2H-BaNiO3 (P63/mmc), Ge substituting for O, 1 in 18; DD-r²SCANH; calculated largest energy gap near the Fermi level 1.444 eV; calculated occupied-unoccupied gap 1.444 eV; net magnetic moment of the simulation cell (spin only) 2 μ_B; highest spin moment of any atom 0.956 μ_B
Ta2W4Mo (Cm), (010) surface, 6.7 Å film; r²SCAN+SOC; N(E) within ~0.2 eV of EF 0.878 states/eV per atom
BaAgBi (P63/mmc, No. 194), (11-20) face, 7.4 Å thick film; PET-OMAD-S (machine-learned potential); surface energy γ 0.65 J m⁻²
TaTi3Cu3 (P6mm, No. 183); PBEsol; V/N 14.4 Å^3/atom